r²SCAN gives rhodium at the silicon position (Rh_Si) in beta-silicon nitride (total magnetic moment 1 μB for q = -4 and 0 μB for q = -5) (remark: an unsure charge correction) an offset ΔQ of the potential energy curve minima for charge states -4 and -5 of 1.76 amu^½ Å and a maximum ionic displacement between the -4 and -5 charge states of 0.13 Å.
DFT-LDA predicts that (Y,Sc):HfO2, tetragonal P42/nmc, 3.12% Y plus 3.12% Sc cation-site substitution with compensating vacancies on 1.56% of O sites (σ = 0, single SQS configuration, Hf30YScO63) (remark: not checked against measurements; the tetragonal cell is distorted, and is tetragonal only on average) has an average high-frequency dielectric constant ε_∞ of 5.12.